Simulation summary

Compound  Space group  System  Theory  Remark  Result
amorphous mixed oxide of indium, gallium and zinc in the atomic proportions 3:1:1  -  Zn atom (neighbours O at 1.96, 1.99, 2.04 and 2.43 Å; H at 1.60 Å; nearest metal Ga at 2.91 Å; 1.6 Å from the defect) at an O vacancy holding one H (charge -1; as H on metal; the missing O was bonded to 2 In and 2 Zn; nearest metals Zn at 1.7 Å, Zn at 1.9 Å, In at 2.4 Å, Zn at 2.5 Å and Ga at 3.2 Å)  r2SCAN ΔSCF  not checked against measurements; a learned potential made the glass; it may ionize in a larger cell; metals trap two of the electrons, and in HSE06 such forms are almost never as stable as charge +1; includes a lasting rearrangement of the glass; without the cell's charged background, about 0.2 eV higher per unit of positive charge  ΔBE(Zn 2p) relative to the Zn mean in the defect-free film -0.01 eV
monoclinic HfO2  P21/c  Si on Hf's site next to W on Hf's site, net spin 1 μB at charge -1 and 2 μB at charge -2, in a metastable form at charge -1  HISS  may be a broken-symmetry spin state; a lower electronic state was found; the host also self-traps holes; such values missed their lab check  E_em^vert (h⁺ capture, initial q = -2) 3.99 eV
gas-phase ligand exchange between Zr(N(CH3)2)4 and Si2H6 yielding ZrH(N(CH3)2)3 and CH3N(CH3)SiH2SiH3  -  -  ωB97M-V//ωB97X-D3(BJ)  -  Eckart tunneling correction factor for the highest transition state at 100 °C 1; Eckart tunneling correction factor for the highest transition state at 200 °C 1; Eckart tunneling correction factor for the highest transition state at 300 °C 1; Eckart tunneling correction factor for the highest transition state at 400 °C 1
diffusion of subsurface B toward the stepped Ir(211) surface  -  areal density 1.4 B atoms/nm², from the strongest binding site no more than 2.15 Å below the surface to the strongest one on it  RPBE on rescaled rev-vdW-DF2 geometries  not checked against measurements; the saddle leads to a state with a displaced host atom  ZPE-uncorrected overall barrier 0.56 eV
amorphous In-Ga oxide (In:Ga = 1:1)  -  O atom (bonded to 2 In and 2 Ga; 3.62 Å from the defect) at interstitial H (charge +1; as a hydroxyl; nearest metals In at 2.5 Å, Ga at 2.5 Å, Ga at 2.7 Å, Ga at 3.1 Å and Ga at 3.1 Å)  HSE06 on r2SCAN geometries  such values missed their lab check; a learned potential made the glass; includes a lasting rearrangement of the glass  C_Q (e²qQ/h) of ¹⁷O -2.08 MHz
amorphous mixed oxide of indium, gallium and zinc in the atomic proportions 5:1:3  -  O atom (neighbours Zn at 1.95 Å (which has 4 O), In at 2.10 Å (5 O), In at 2.20 Å (5 O), In at 2.37 Å (6 O); 1.8 Å from the defect) at an O vacancy (charge +2; the missing O was bonded to 2 In and 2 Zn; nearest metals Zn at 1.8 Å, Zn at 2.0 Å, In at 2.4 Å, In at 2.4 Å and Ga at 3.1 Å), broadening = 1 eV, energy calibrated to expt. ZnO peak  LAK with a full core hole on r2SCAN geometries  such values missed their lab check; a learned potential made the glass; includes a lasting rearrangement of the glass  E_onset (O K-edge, σ = 0.25 Mb) 531.43 eV; spectral centroid E_c of the oxygen K-edge absorption in the range 528 to 548 eV 538.33 eV; O K-edge XANES peak energy (peak 1 of 3) 532.8 eV; absorption peak position E_peak at the O K edge (peak 2 of 3) 537.9 eV; O K-edge absorption peak energy (3rd of 3 peaks) 545.6 eV
dissociation of adsorbed Ru(CO)5 into adsorbed Ru(CO)4 and CO on Al-terminated RuAl(100) with 22.3 preadsorbed Ru atoms per nm²  -  A = 1.61 nm²  rev-vdW-DF2  this method missed its lab check on clean surfaces' barriers; the program warned about an electronic state; the search may have missed a lower arrangement of the layer; no saddle was found on the path  E_max of the proposed path vs. gas-phase reactant -5.75 eV; change in peak energy of the proposed reaction pathway from the clean surface, both referenced to the gas phase -3.85 eV
C  Fd-3m  Cr on C's site, charge -1, spin 1/2, about D2d symmetry, nucleus: C with 4 C at 1.50 to 1.56 Å, 2.57 Å from the atom with the most spin, mean of 8 alike  r2SCAN on HSE06 geometries  -  net unpaired spin inside the atomic Voronoi polyhedron 0.004 electrons
amorphous mixed oxide of indium, gallium and zinc in the atomic proportions 2:3:1  -  In atom (neighbours O at 2.16, 2.20, 2.21, 2.22 and 2.49 Å; H at 1.81 Å; nearest metal Ga at 3.02 Å; 1.81 Å from the defect) at an O vacancy with one H 2.1 Å away (charge -1; as H on metal; the missing O was bonded to 1 In and 2 Ga; the metals nearest to the vacant site are Ga at 1.6 Å, Ga at 1.6 Å, In at 2.3 Å, Ga at 3.5 Å and Ga at 3.8 Å)  r2SCAN ΔSCF  not checked against measurements; a learned potential made the glass; metals trap two of the electrons, and in HSE06 such forms are almost never as stable as charge +1; without the cell's charged background, about 0.2 eV higher per unit of positive charge  ΔBE(In 3d) relative to the In mean in the defect-free film 0.13 eV
ferroelectric LiTaO3  R3c  Nb on Ta's site  hybrid DFT (HSE06)  a charge may not be stable; a further charge may be stable  minimum stable charge state -2 e
atomic H adsorbed on Si-terminated Mo3Si(110) precovered with 14.8 N per nm²  -  1.35 nm² cell  rev-vdW-DF2  the surface itself rearranges; the layer rearranges into a lower form than its reference; the layer has a lower arrangement that the search missed; may include a further rebuilding of the surface  minimum bond length from adsorbed-species hydrogen to surface silicon 1.48 angstrom
amorphous Ga-Zn-O with Ga:Zn = 2:1  -  O atom (bonded to 3 Ga; 2.65 Å from the defect) at an O vacancy holding two H (charge +2; as one H on metal and a hydroxyl; the missing O was bonded to 2 Ga and 1 Zn; nearest metals Zn at 1.7 Å, Ga at 1.8 Å, Ga at 3.1 Å, Ga at 3.3 Å and Ga at 3.3 Å)  HSE06 on r2SCAN geometries  such values missed their lab check; a learned potential made the glass; includes a lasting rearrangement of the glass  C_Q (e²qQ/h) of ¹⁷O 5.56 MHz
HF2⁻-mediated Si–N bond breaking in the Si(NH2)3-NH2 cluster model of silicon nitride in water  -  with 6 extra explicit water molecules and 1 M etchant, via an associative route  LC-ωPBE-D3(BJ)/SMD//B3LYP-D4  this method missed its lab check  ΔG of the reactant complex vs. separated reactants (25 °C) -7.3 kJ mol⁻¹; ΔG‡(TS1) vs. separated reactants (Si–F formation, 25 °C) 15.7 kJ mol⁻¹; G_rel of the intermediate (adduct, 25 °C, separated reactants as reference) -36.6 kJ mol⁻¹; Gibbs free energy of TS2 (Si–N bond cleavage) relative to the separated reactants at 25 °C -7.9 kJ mol⁻¹; ΔG of the product complex vs. separated reactants (25 °C) -54.4 kJ mol⁻¹
gas-phase protolysis Sc(Me-amd)Cp2 + CH3OH → Sc(Me-amd)(CH3O)Cp + CpH  -  Me-amd: N,N'-dimethylacetamidinate  ωB97M-V//ωB97X-D3(BJ)  this method missed its lab check on activation energies  enthalpy of the singlet transition state relative to the separated reactants at 298 K 41.5 kJ mol⁻¹
germanium dangling bond with two Si back-bonds and one Ge back-bond near the SiO2/Si0.25Ge0.75(001) interface, Si0.25Ge0.75 relaxed  -  0.9 Å into the Si0.25Ge0.75 from interface 1, total charge 0, reaction: Ge-H + H2O → Ge-OH + H2  hybrid DFT (HSE06)  one path at one site in one model; the products have a lower arrangement; not checked against measurements  reverse reaction barrier 0.95 eV
amorphous mixed oxide of indium, gallium and zinc in the atomic proportions 1:2:1  -  O atom (bonded to 2 Ga and 1 Zn; 2.85 Å from the defect) at interstitial H (charge -1; as H on metal; nearest metals Ga at 1.5 Å, Zn at 2.3 Å, Ga at 3.1 Å, Ga at 3.2 Å and Ga at 3.2 Å)  HSE06 on r2SCAN geometries  such values missed their lab check; a learned potential made the glass; usually not the lowest form at this charge  C_Q (e²qQ/h) of ¹⁷O 5.34 MHz
Si-I  -  complex formed by an interstitial Cl atom and a Bi substitutional, overall spin moment 0 μB when the defect charge is +2, 1 μB when it is +1  DFT (r2SCAN)  one charge is never the lowest (negative U); the pair isn't bound at some charges; such barriers missed their lab check, and real ones can be far lower  hole capture barrier E_b (classical, CCD, initial charge state q = +1) 0.04 eV
diffusion of the substitutional Sn–Al-vacancy pair along the Σ3 (111)[1-10] STGB of CsCl-type IrAl  -  -  DFT-PBEsol  not checked against measurements  segregation energy relative to the same defect in bulk IrAl (negative = favourable) -0.37 eV
bare Al(111)  -  band of the Al-Cl stretch of Cl bonded to Al and Mo (the higher in wavenumber of 2 such; 2 modes per cell) at the reacting site after the step MoCl4* → MoCl3* + Cl* (earlier: MoCl5 dissociates at its bond to Cl), 1.1 nm² cell  DFT-PBEsol  the product may have lower forms  ⟨d⟩ of the stretching bonds 2.211 angstrom
amorphous Al2O3/amorphous In3GaZn2O8 heterostructure  -  Al atom (bonded to 4 O at 1.78 to 1.89 Å; 1.9 Å from the defect's centre; 2.9 Å into the amorphous Al2O3 from the interface) at an O vacancy (charge 0; 3.3 Å into the amorphous Al2O3 from the interface) in a stack  hybrid DFT (HSE06)  one small model of the interface  ground-state intrinsic atomic orbital (IAO) charge on the aluminum atom 1.09 e
ordered AlSb0.125As0.875  F-43m  Al-site Au, site 16e of an ordered alloy, neighbours 3×As and 1×Sb, ⟨d⟩ = 2.49 Å  hybrid DFT (HSE06)  -  zero-phonon line for electron capture in charge state 0 1.10 eV; lattice reorganization energy λ (e⁻ capture, initial q = 0) 0.13 eV; average phonon energy for electron capture in charge state 0 34 meV; lower limit of the Huang-Rhys parameter for electron capture at q = 0 3.9; classical barrier for nonradiative electron capture in the 0 charge state 1.79 eV; emission maximum assuming radiative electron capture by a center of charge 0 0.97 eV
clean Ta-terminated θ-TaN(0001)  -  ordered monolayer of the carboxylic acid C9H18O2 (R-COOH → RCOO* + ½ H2, R = octyl), coverage 3.84 molecules nm⁻², 2 per surface cell  r2SCAN+rVV10 on rev-vdW-DF2 geometries  not checked against measurements  surface work function prior to functionalisation 5.24 eV
α-cristobalite SiO2(101) surface with 4.9 single silanol groups per nm²  -  Si atom (in H5N2Si; bonded to 2 H and N, and to O of the surface) of the adsorbed product of the step O-SiH3* + N2H4 → O-SiH2(NHNH2)* + H2 (earlier: SiH3(NiPr2) binds at O-H and loses NiPr2 as HNiPr2), adsorbed at an areal density of 0.61/nm²  HSE06 ΔSCF on r2SCAN+rVV10 geometries  its lab check passed, but had no case like this; the product may have lower forms  Si 2p3/2 core-level binding energy (CLBE, from the surface's pre-adsorption vacuum level, aligned to one measured peak) 107.47 eV; E_B(Si 2p3/2) − E_B(substrate Si 2p3/2) -1.22 eV
interstitial C at the Al3Sc(111)/N-terminated TiN(111) coincidence interface  -  A = 0.87 nm² per solute, coincidence lattice of 1:4 surface meshes, azimuthal rotation 0°, TiN strained by -3.4% and -3.4%  DFT-PBEsol  the same calculation in r2SCAN missed its lab check; an idealized interface, with no sites tried inside the TiN; the conductor would break within itself first  Rice-Wang change in work of separation per solute atom, solute on the Al3Sc fracture surface (negative if embrittling) -0.54 eV
hydroxylated m-ZrO2(001) with 7.5 bridging OH groups per nm²  -  reaction O-H* + AlCl3 → O-AlCl2* + HCl (first ligand exchange), surface supercell of 1.07 nm²  ωB97M-V//r2SCAN+rVV10  r2SCAN+rVV10 missed its lab check on barriers; a higher saddle may lie on the way; a lower path may exist  activation barrier relative to the adsorbed state 1.09 eV; TS energy vs. separated reactants -1.83 eV; E_a,rev (from an intermediate) 1.17 eV; overall reaction barrier, maximum energy rise from any state to a subsequent state, including product desorption 1.09 eV
reaction Ru(cyclo[CCHCHCHCH])* → Ru* + cyclo[CCHCHCHCH]* on Ru/Si-terminated CsCl-type RuSi(110) precovered with 14.4 Si per nm²  -  A = 0.97 nm²  harmonic transition-state theory on r2SCAN+rVV10//rev-vdW-DF2  the same calculation in rev-vdW-DF2 missed its lab check on clean surfaces' barriers; the surface itself rearranges; the layer rearranges into a higher form than its reference, and a lower one may exist; an adsorbed state may be short-lived; only an estimate, as no saddle converged  log10 of the forward rate coefficient in s⁻¹ at 200 °C -11.0; log10 of the forward rate coefficient in s⁻¹ at 300 °C -6.6; log10 of the forward rate coefficient in s⁻¹ at 400 °C -3.6
bare (10-10)-oriented GaN surface  -  ordered monolayer of the phosphonic acid C7H9O3P (R-PO(OH)2 → RPO3H* + H*, R = benzyl, H* on a surface anion), coverage 2.43 molecules nm⁻², 2 per surface cell  rev-vdW-DF2  this kind of calculation missed its lab check; protons moved, so the layer isn't quite the equation's product  molecular layer thickness, taken as the vertical distance from the uncoated surface's top atom to the layer's top atom, H not counted 4.9 angstrom
InP  F-43m  Cu on In's site at the In core of the Lomer edge dislocation, Burgers vector 1/2⟨110⟩, line along ⟨110⟩, glide plane (001), core structure: 5/7 ring, one defect per 16.7 Å of line  DFT (r2SCAN)  not checked against measurements; the crystal between the cell's cores is strongly sheared  bulk defect level (0/-1) above E_v 0.20 eV; bulk defect level (-1/-2) above E_v 0.51 eV
extra Sb atom in organosilicate glass (SiCOH) with one methyl group to three Si  -  defect charge 0, energetically preferred site of each cell, arithmetic mean over cells  DFT (r2SCAN)  this method missed its lab check; the glass is a bond-switching model  nearest-neighbor distance of Sb 2.17 angstrom
gaseous SnCpCl3  -  name: trichloro(cyclopentadienyl)tin  binary-encounter-Bethe (BEB) theory on G0W0 levels//ωB97X-D3(BJ)  this method missed its lab check  peak total electron-impact ionisation cross-section 25.3 Å²
gaseous PMe2(NiPr2)⁺  -  doublet, cation of: (diisopropylamino)dimethylphosphine  ωB97X-D3(BJ)  -  centre-to-ligand P–C distance 1.806 angstrom; internuclear separation R(P–N) 1.645 angstrom; C–P–C valence angle 106 deg; min ∠C-P-N 110 deg; largest carbon–phosphorus–nitrogen bond angle 112 deg
WN  Pm-3m  dissolved V, Δμ_i ≤ 0 and vacancy E_f ≥ 0 as the only bounds on the rich limits, no limits from other compounds  RPBE on r2SCAN geometries  not checked against measurements; this route is in doubt  Q_int (equilibrium, W-rich, from the most stable site) 6.25 eV; Q_int (equilibrium, N-rich, from the most stable site) 6.25 eV